Computed values

r²SCAN gives Pb on Ge's site at the 30° Shockley partial in Ge [Fd3̄m, #227] (Burgers vector 1/6⟨112⟩, line along ⟨110⟩, glide plane (111), core structure: glide set, with its core atoms paired along the line, one defect per 16.1 Å of line) a nearest-neighbor distance of Pb at the dislocation core, charge state 0 of 2.63 Å, a Löwdin charge on Pb at the dislocation core in charge state 0 of 0.18 e, a core-centre distance of the minimum-energy site, charge 0 of 3.3 Å and an excess Voronoi volume of its most stable site in the clean dislocation core, for charge state 0 of 5.8 %. r²SCAN gives an added Pb atom in a-SiN:H (H content 20 at.%) (charge state +3, averaged over the lowest-energy site in each cell) (remark: this method missed its lab check; the glass is a bond-switching model; charge or spin leaves the guest in some cells; the guest binds to a flaw of the glass in some cells) a nearest-neighbor distance of Pb of 2.57 Å. r²SCAN gives Pb on Si's site at the perfect screw dislocation in Si [Fd-3m] (Burgers vector 1/2⟨110⟩, line along ⟨110⟩, core structure: glide set, reconstructed with a double period, one defect per 15.4 Å of line) a nearest-neighbor distance of Pb at the dislocation core, charge state 0 of 2.59 Å, a Löwdin charge on Pb at the dislocation core in charge state 0 of 0.08 e, a core-centre distance of the minimum-energy site, charge 0 of 2.8 Å and an excess Voronoi volume of its most stable site in the clean dislocation core, for charge state 0 of 4.8 %.